Calculated properties

r²SCAN gives monoclinic Sc$_2$Se$_3$ (scandium sesquiselenide) (C2/c) an electron mass (at 2° from [101]) of 0.29 m_e, an electron mass (along b) of 0.34 m_e and an electron mass (along [10−1]) of 2.0 m_e. r2SCAN+U gives monoclinic lead vanadium oxide (Pb$_2$V$_5$O$_{12}$) (P2/c) a computed least direct gap of 1.83 eV and a computed band gap with spin-orbit coupling of 1.80 eV. r2SCAN+rVV10 gives monoclinic La$_4$BiSbTe$_2$ (P2/m) a shear modulus of 30.9 GPa, a Young's modulus of 78.6 GPa, a Poisson ratio of 0.27, a density of 6.83 g/cm³, a hydrostatic bulk modulus of 57.6 GPa and a universal anisotropy index of 2.4. r²SCAN gives Co3Pt (Imm2) a site moments (Pt) of 0.42 μB. r2SCAN+rVV10 gives orthorhombic samarium gallium antimonide (SmGaSb$_2$) (C222$_1$) (remark: metallic, and in good metals electrons carry most of the heat) an electronic thermal conductivity by Wiedemann Franz at 300 K (r2SCAN) of 18 W/(m K), a bulk over shear modulus of 1.71, a longitudinal sound speed of 4.06 km/s, a transverse sound speed of 2.33 km/s, a mean sound speed of 2.58 km/s, a Debye temperature of 260 K and a minimum lattice thermal conductivity of 0.55 W/(m K). r²SCAN predicts that orthorhombic intermetallic La$_2$Co$_2$In (Immm) has an electrons per atom (filled shells, La 5d) of 2.3, a band centre from the Fermi level (filled shells, La 5d) of -1.82 eV, an electrons per atom (filled shells, La 4f) of 0.2, a band centre from the Fermi level (filled shells, La 4f) of -1.26 eV, an electrons per atom (filled shells, Co 3d) of 7.8 and a band centre from the Fermi level (filled shells, Co 3d) of -1.97 eV. r2SCAN+U gives monoclinic V$_2$O$_4$(OH) (C2/m) a density of 3.24 g/cm³. r²SCAN predicts that orthorhombic EuSi (europium monosilicide) (Cmcm) has a colour CIELAB (L*) of 68, a colour CIELAB (a*) of -4, a colour CIELAB (b*) of 1 and a colour CIELAB (C*) of 4. r2SCAN+U predicts that cubic barium plutonium oxide (Ba$_6$PuO$_8$) (Fm$\bar{3}$m) has a field gradient Vzz (Ba) of 14.4 ×10²¹ V/m², a field gradient's asymmetry (Ba) of 0.70, a quadrupole coupling size (Ba) of 81.9 MHz and a highest NQR line (Ba) of 44.2 MHz. r²SCAN gives trigonal Na$_2$PbF$_6$ (sodium hexafluoroplumbate(IV)) (P$\bar{3}$1m) a nearest neighbours (Pb–F) of 2.08 Å and a nearest neighbours (Na–F) of 2.27 Å. r²SCAN gives monoclinic thallium manganese chromium selenide (TlMnCrSe$_3$) (P2$_1$/m) a mean Bader basin volume (Tl) of 31.5 Å³, a mean Bader basin volume (Mn) of 13.1 Å³, a mean Bader basin volume (Cr) of 11.2 Å³ and a mean Bader basin volume (Se) of 30.1 Å³. r²SCAN gives monoclinic intermetallic La$_4$AgAu$_3$ (Pm) an interband ε2 (0.5 eV) of 78, an interband ε2 (0.75 eV) of 52, an interband ε2 (1 eV) of 42, an interband ε2 (1.25 eV) of 35, an interband ε2 (1.5 eV) of 22 and an interband ε2 (2 eV) of 13.